GaAl2 (C2/c) by GGA-PBEsol -> volume 16.7 Å³ per atom
Cd4Al6O12S (I-43m) by AM05 -> mean electron mass 0.36 electron masses
MoSiAs (P4/nmm) by GGA-PBE -> lowest optical phonon at the zone centre (negative if imaginary) 122.8 cm⁻¹
ordered PtS$_{0.75}$Se$_{1.25}$ (No. 156), -0.8% (0001) biaxial strain by LDA -> density of states within about 0.4 eV of the Fermi level 0.224 states/eV per atom